| crystal | system | theory | remark | result |
|---|---|---|---|---|
| α-cristobalite SiO2(101) with a single-silanol surface concentration of 4.9 × 10¹⁴ cm⁻² | reaction Mg-O-H* + SiMe3(NMe2) → Mg-O-SiMe3* + HNMe2 (next cycle's ligand exchange; following O-H* + MgCp2 → O-Mg(C5H5)* + CpH and then O-Mg(C5H5)* + H2O → O-Mg(OH)* + CpH; the grafted Mg is bonded to two O and one OH of the surface), periodic cell with a 1.63 nm² cross section | RPBE//r²SCAN+rVV10 | not checked against measurements; other bonds change too; the reference surface relaxed to a lower form; the starting fragment isn't quite the equation's | net energy change from isolated reactants to isolated products -0.64 eV; reaction energy ΔE from non-interacting reactants to adsorbed products, desorption not included -0.99 eV; energy of desorption of the volatile reaction product 0.35 eV |
| HCHO* → CH2* + O* on Rh(111) precovered with 6.0 Cl/nm² | simulation cell of 1.01 nm² in the surface plane | rev-vdW-DF2 | not checked against measurements | reaction energy with each species adsorbed separately 0.15 eV |
| step from cyclo[CCCH2CH2CCHCH2CH2]* and O* (initial state) to cyclo[CCCH2CH2CCCH2CH2]* and OH* (final state) on the Ir(100) facet | - | optB88-vdW//rev-vdW-DF2 | not checked against measurements | reaction energy with each species adsorbed separately -0.54 eV |
| reaction Al(CH3CH(CH2)CH3)3* → Al(CH3CH(CH2)CH3)2* + CH3CH(CH2)CH3* on Al-terminated Ni2Al3(10-11) | - | optB88-vdW//rev-vdW-DF2 | this method puts whole depositions too far uphill | reaction energy with each species adsorbed separately -0.84 eV |